When Ho$_3$ReO$_7$ (C222$_1$, #20) is calculated with DFT-r2SCAN, the formation energy from the elements is -3.26 eV per atom.
We ran DFT-r2SCAN on YAgW2O8 (P-1) and found that its rigidity modulus is 41.2 GPa, its Young's modulus E is 108 GPa, its Poisson coefficient is 0.31, its mass per unit volume is 7.45 g/cm^3, its modulus of hydrostatic compression is 76.9 GPa and its universal anisotropy index A^U is 3.1.
We ran DFT-r2SCAN on Ca$_3$LaPt$_8$ (R3m, #160) and found that its bulk modulus is 149 GPa.
When Li$_4$Pt$_3$Si (R32, #155) is calculated with DFT-r2SCAN, the rigidity modulus is 39.3 GPa, the Young's modulus E is 104 GPa, the Poisson coefficient is 0.32, the mass per unit volume is 9.39 g/cm^3, the modulus of hydrostatic compression is 90.9 GPa and the universal anisotropy index A^U is 1.2.